{"compound": "orthorhombic Cs₂K₂Ta₃BiO₁₂", "space_group": "Fmmm, no. 69", "method": "DFT-PBEsol", "remark": "doubtful: the cell and its end members may not have kept one structure", "formation energy referenced to the Im3̄m phases of K₄Ta₃BiO₁₂ and Cs₄Ta₃BiO₁₂ [meV per atom]": 6.199}